First-principles data

When triclinic C₁₈H₄F₄N₄S₄ (#2) is calculated with r²SCAN+rVV10, the electron effective mass m_e* at 34° from a is 2.2 m_e and the electron mass 17° off the [111] direction is 5.1 m_e.